{"compound": "amorphous Si3N4 with 4.3 NH2 and 4.3 NH per nm²", "system": "reaction Mo(CO)6 → Mo(CO)5* + CO at a full inhibitor layer of 2,2,6,6-tetramethyl-3,5-heptanedione (enol) (bound by Hthd + NH2* → C11H19O2* + NH3; 1.7 per nm²), less one molecule per cell,, 1.16 nm² cell", "method": "r2SCAN+rVV10", "remark": "one patch of a glass that a learned potential made; the reference layer relaxed to a lower form; the slab has a lower form", "Bader charge of the reacting N atom at the transition state [e]": -1.56, "Bader charge of the reacting Mo atom at the transition state [e]": 1.43, "Bader charge of the reacting C atom at the transition state [e]": 1.13}